Within r2SCAN+rVV10, AgZn2Ga [R3m] (+1.12% shear strain between [1-100] and [11-20]) is found to have a density of electronic states g(E) within roughly 0.2 eV on either side of the Fermi level of 0.263 states/eV per atom and a mean magnitude of the group velocity on the Fermi surface of 10.36 10⁵ m/s. La3FeBi [R3m] (-1% biaxial strain in the (0001) plane) was studied in vdW-DF3-opt1, where its density of electronic states g(E) within roughly 0.2 eV on either side of the Fermi level equals 0.863 states/eV per atom, its strain energy equals 2.225 meV per atom and its half-trace of the in-plane stress tensor (compression negative) equals -1.187 GPa. YHBrI [No. 186] (under uniaxial strain of +2% in the [0001] direction) was studied in RS-DDH, where its calculated bandgap equals 4.63 eV. Within PBEsol, BaAg2 [P6/mmm] is found to have a Debye temperature derived from elastic moduli of 168.1 K. Within LDA, Sr3Zn [No. 123] is found to have a density of electronic states g(E) within roughly 0.2 eV on either side of the Fermi level of 0.938 states/eV per atom and a mean magnitude of the group velocity on the Fermi surface of 3.412 10⁵ m/s. anti-CdI2-type Ti2O (under uniaxial strain of +2% in the [1-100] direction) was studied in r2SCAN, where its mean atomic volume equals 12.2 Å³ per atom. LaPbO2Cl [No. 107] was studied in DD-r2SCANH, where its calculated E_g^dir equals 5.226 eV. Within PBEsol, CuLa2N2 [No. 139] is found to have a mean atomic volume of 16.9 Å³ per atom. Within HSE06, Ga3SiCN3 [No. 6] is found to have a calculated E_g^dir of 3.846 eV. ZrCoCuZn [No. 216] was studied in HSE06, where its lowest zone-centre optic mode frequency (negative when imaginary) equals 159.1 cm^-1. Within PBEsol+SOC, TiAg3 [No. 194] is found to have a calculated bandgap of 0.00 eV. Within AM05, AgAlTe2 [P-4m2] is found to have a calculated E_g^dir of 0.610 eV. When AgAlTe2 (chalcopyrite, I-42d) is measured, the band gap is 2.27 eV (300 K). NbVO5 [No. 129] was studied in CHGNet 0.3.0 (machine-learned potential) (remark: without LO-TO splitting), where its highest optical phonon frequency at Γ equals 953 cm^-1. Within PBEsol, TiVCo2As2 [No. 115] is found to have a ΔE_f of -0.64 eV per atom. rutile SnO2 (under uniaxial strain of +1.2% in the [001] direction) was studied in PBEsol, where its strain energy equals 1.565 meV per atom and its σ_uniaxial (tensile > 0) equals 3.442 GPa. CaHg2ZnS4 [No. 156] was studied in MS-PBEl, where its calculated bandgap equals 0.68 eV.